Computed values

With DFT (PBE), we obtain for a neutral Pb interstitial in KPb2 (Fd-3m) (24-atom cell, K-rich) a defect formation enthalpy ΔH$_f$ of 1.75 eV.
Calculations on the (100) surface of ZrLiSiAs (P4/nmm) (7.3 Å film) with DFT (r2SCAN) (remark: doubtful: it includes the strain energy of another functional's geometry) yield a surface energy γ of 1.76 J/m2.